First-principles data

According to PBEsol, Si: the Si(001) surface with 2 F and 1 Si added, structure c56b32 has a ΔE vs. initial structure of 0.34 eV.